Simulation summary

[rev-vdW-DF2] (101)-oriented alpha-cristobalite SiO2 with 4.9 Q3 Si-OH surface sites per nm², band of the torsion of OH bonded to Si (mixed with the motion of the slab's own bonds; the highest in wavenumber of 3 such; one mode per cell) at the reacting site after the step Si-O-H* + HfCl4 → Si-O-HfCl3* + HCl (earlier: SiCl4 binds at O-H and loses Cl as HCl, then H2O replaces the grafted group's Cl with OH, releasing HCl (three times)), simulation cell of 1.6 nm² (remark: not checked against measurements; the product may have lower forms; less sure, as it couples to atoms that were held): IR intensity per cell with the field normal to the surface = 18 km/mol